Calculations on the (001) surface of Fe3O4 (Cmcm) (ending in FeO over O, from the bulk band edges) with r²SCAN+U yield an electron affinity of 4.5 eV.